First-principles data

crystal & case & functional & remark & result \\
\hline
hydroxyl-terminated hexagonal La₂O₃(0001) with a surface OH density of 10.0 nm⁻² & F atom (bonded to C; one of 6 alike) of intact adsorbed hexafluoroacetylacetone (enol), surface concentration Γ = 0.83 nm⁻² & r²SCAN ΔSCF on r²SCAN+rVV10 geometries & not checked against measurements; one of several forms of this termination; the surface is metastable, as it has a lower form; a bond of the surface opens & initial-state part of the F 1s shift (relative to F bonded to C in gaseous Hhfac, a mean over 6 such atoms) -1.57 eV \\
(111)-oriented bixbyite In₂O₃ with a bare surface & F atom (in F5W; bonded to W; F-W 1.83 Å; one of 2 alike) of reacted WF6 (split into F5W (on In and O) and F (on In)), surface concentration Γ = 0.56 nm⁻² & r²SCAN ΔSCF on r²SCAN+rVV10 geometries & not checked against measurements; other products may be lower & ΔBE_initial(F 1s) vs. F bonded to W in WF₆(g) -0.60 eV \\
Si(100)-2×1 surface saturated with H–Si–Si–OH dimers, all oriented the same way within a row & F atom (in a molecule with no bond to the surface; bonded to Cl; accepting an H bond from O; one of 2 alike) of intact adsorbed ClF3, surface concentration Γ = 0.85 nm⁻² & r²SCAN ΔSCF on r²SCAN+rVV10 geometries & not checked against measurements; the surface is metastable, as it has a lower form; at best metastable, as a reacted form is lower & initial-state part of the F 1s shift (relative to F bonded to Cl in gaseous ClF3, F-Cl 1.71 Å) -1.16 eV \\